First-principles data

1. bunsenite (nickel oxide): r²SCAN+U with the gap of HSE06, with independent particles film extinction coefficient at 365 nm 0.00, film refractive index at 365 nm 2.40
2. Fe-Al compound Fe7Al3 (R-3m, #166): r²SCAN, with independent particles film extinction coefficient at 365 nm 2.66, film refractive index at 365 nm 2.16
3. double perovskite Ba2YReO6: r²SCAN, with independent particles film extinction coefficient at 365 nm 0.19, film refractive index at 365 nm 2.62
4. Sc-Ni-Tl compound Sc2Ni2Tl (Cmmm, #65): r²SCAN, with independent particles film extinction coefficient at 365 nm 2.82, film refractive index at 365 nm 2.43
5. yttrium palladium antimonide (Y2PdSb2) (P63mc, #186): r²SCAN+rVV10, with independent particles film extinction coefficient at 365 nm 1.83, film refractive index at 365 nm 2.72
6. copper silicide (Cu22Si7) (Fm-3m, #225): r²SCAN, with independent particles film extinction coefficient at 365 nm 2.93, film refractive index at 365 nm 2.60
7. TiMnAs2 (P-3m1): r²SCAN, with independent particles film extinction coefficient at 365 nm 2.34, film refractive index at 365 nm 2.65
8. SrPtSi (P-6m2): r²SCAN, with independent particles film extinction coefficient at 365 nm 1.51, film refractive index at 365 nm 1.56
9. Pr-Mg-Pb compound PrMgPb (I4/mmm, #139): r²SCAN, with independent particles film extinction coefficient at 365 nm 2.87, film refractive index at 365 nm 3.07
10. Cu-Ag-Ga compound Cu6AgGa6 (Immm, #71): r²SCAN, with independent particles film extinction coefficient at 365 nm 3.31, film refractive index at 365 nm 1.41
11. AgCrSnSe2S2 (Imm2, #44): r²SCAN with the gap of HSE06, with independent particles film extinction coefficient at 365 nm 1.29, film refractive index at 365 nm 3.26
12. Ir-Cu compound IrCu (R-3m, #166): r²SCAN, with independent particles film extinction coefficient at 365 nm 3.11, film refractive index at 365 nm 1.96